First-principles data

r2SCAN+rVV10 predicts that R-3m Sb2Te3(0001) on Immm CsS(101) has a work of separation of 0.212 J/m², a shortest distance across of 3.83 Å and an interface dipole of 1.71 eV.

r2SCAN+rVV10 gives barium stannate (110) on a copper indium diselenide (110) substrate a work of separation of 1.29 J/m², a shortest distance across of 2.21 Å and an interface dipole of -0.449 eV.

r2SCAN+rVV10 predicts that P41212 SiO2(001) on P42/nmc HfO2(001) has a work of separation of 3.06 J/m², a shortest distance across of 1.64 Å and an interface dipole of 1.27 eV.

r2SCAN+rVV10 gives P-4m2 Ga2AsP(100) [zincblende (110)] on P63mc InN(11-20) a work of separation of 1.42 J/m², a shortest distance across of 1.73 Å and an interface dipole of 0.464 eV.

r2SCAN+rVV10 gives P42/mnm SnO2(100) on R-3 Y6WO12(01-12) a work of separation of 1.26 J/m², a shortest distance across of 2.00 Å and an interface dipole of 0.771 eV.

r2SCAN+rVV10 predicts that Fm-3m Cu(100) on P42/mnm MoO2(001) has a work of separation of 1.79 J/m², a shortest distance across of 2.00 Å and a contact potential of 0.371 eV.

r2SCAN+rVV10 gives zirconium nitride (100) on a titanium carbide (100) substrate a work of separation of 1.74 J/m², a shortest distance across of 2.48 Å and a contact potential of -2.41 eV.

r2SCAN+rVV10 gives scandium trialuminide (111) bonded to Al-terminated lithium aluminate (101) (remark: this method failed a lab check: a work of adhesion's change between two substrates) a work of separation of 1.58 J/m², a work of adhesion (at most twice the metal's surface energy) of 1.58 J/m² and a contact angle of 87.1 degrees.

r2SCAN+rVV10 gives lithium hexafluorozirconate (10-10) on an aluminum nitride (10-10) substrate a work of separation of 1.29 J/m², a shortest distance across of 1.90 Å and an interface dipole of -2.02 eV.

r2SCAN+rVV10 gives iridium(100) on a Cu3Au(100) substrate, lattice match 2 a work of separation of 5.40 J/m², a shortest distance across of 2.64 Å and a contact potential of 1.16 eV.

r2SCAN+rVV10 predicts that praseodymium dihydride (111) on a calcium sulfide (100) substrate (remark: this method failed a lab check: work of separation) has a work of separation of 0.563 J/m².

r2SCAN+rVV10 gives hexagonal cobalt(0001) on a tungsten mononitride (0001) substrate a work of separation of 5.77 J/m², a shortest distance across of 2.41 Å and a contact potential of -0.201 eV.

r2SCAN+rVV10 predicts that PdCoO2(01-12) on a tungsten disilicide (101) substrate has a work of separation of 2.41 J/m², a shortest distance across of 1.70 Å and a contact potential of -0.148 eV.

r2SCAN+rVV10 gives LaNi2(100) on an argon(100) substrate (remark: this method failed a lab check: work of separation) a work of separation of 0.136 J/m².

r2SCAN+rVV10 predicts that silver(111) on a platinum(111) substrate has a work of separation of 3.07 J/m², a shortest distance across of 2.65 Å and a contact potential of -1.34 eV.

r2SCAN+rVV10 gives LaGa2(10-12) on a sodium bromide (100) substrate (remark: this method failed a lab check: work of separation) a work of separation of 0.561 J/m².

r2SCAN+rVV10 predicts that calcium sulfide (100) on an InGaP2(001) [zincblende (100)] substrate has a work of separation of 0.805 J/m², a shortest distance across of 2.50 Å and an interface dipole of -1.35 eV.

r2SCAN+rVV10 predicts that beryllium telluride (110) on a barium oxide (100) substrate has a work of separation of 0.249 J/m², a shortest distance across of 3.70 Å and an interface dipole of 0.339 eV.

r2SCAN+rVV10 predicts that P63mc BeO(11-20) on R-3m RbNdS2(10-14) has a work of separation of 0.444 J/m², a shortest distance across of 2.29 Å and an interface dipole of 0.827 eV.

r2SCAN+rVV10 gives cubic zirconia(111) on a gold(I) iodide (001) substrate a work of separation of 0.261 J/m², a shortest distance across of 3.13 Å and an interface dipole of 0.0240 eV.

r2SCAN+rVV10 predicts that lanthanum disilicate (001) on an orthorhombic cesium lead bromide (010) substrate has a work of separation of 0.956 J/m², a shortest distance across of 2.31 Å and an interface dipole of -0.841 eV.

r2SCAN+rVV10 gives Pnma BeAl2O4(100) on P212121 BaSiO3(001) a work of separation of 2.57 J/m², a shortest distance across of 1.76 Å and an interface dipole of 1.77 eV.

r2SCAN+rVV10 predicts that sodium chloride (100) on a RbYS2(10-11) substrate has a work of separation of 0.235 J/m², a shortest distance across of 2.74 Å and an interface dipole of 0.512 eV.

r2SCAN+rVV10 predicts that Fm-3m MgO(100) on I-4 InPS4(100) has a work of separation of 0.196 J/m², a shortest distance across of 2.92 Å and an interface dipole of 0.0446 eV.

r2SCAN+rVV10 predicts that rhodium(100) on a PdCu3(100) substrate, lattice match 2 has a work of separation of 4.88 J/m², a shortest distance across of 2.62 Å and a contact potential of 0.581 eV.

r2SCAN+rVV10 predicts that tin monosulfide (100) on a hexagonal molybdenum ditelluride (0001) substrate has a work of separation of 0.391 J/m², a shortest distance across of 3.58 Å and an interface dipole of -0.0521 eV.

r2SCAN+rVV10 gives Y2MoO6(010) on a lanthanum disilicate (011) substrate a work of separation of 1.01 J/m², a shortest distance across of 2.20 Å and an interface dipole of 2.95 eV.

r2SCAN+rVV10 predicts that sodium sulfide (111) on a SrAu2O4(100) substrate, lattice match 2 has a work of separation of 0.954 J/m², a shortest distance across of 2.12 Å and an interface dipole of -2.05 eV.

r2SCAN+rVV10 predicts that hexagonal boron nitride (0001) on a gold(I) iodide (001) substrate has a work of separation of 0.264 J/m², a shortest distance across of 3.50 Å and an interface dipole of -0.138 eV.

r2SCAN+rVV10 predicts that potassium tantalate (110) on a strontium pyroniobate (010) substrate has a work of separation of 0.953 J/m², a shortest distance across of 2.43 Å and an interface dipole of -0.131 eV.

r2SCAN+rVV10 gives xenon(111) on a magnesium stannide (111) substrate a work of separation of 0.154 J/m², a shortest distance across of 3.53 Å and an interface dipole of -0.302 eV.

r2SCAN+rVV10 predicts that dysprosium oxide (110) on a cubic carbon(100) substrate has a work of separation of 1.84 J/m², a shortest distance across of 1.41 Å and an interface dipole of -3.16 eV.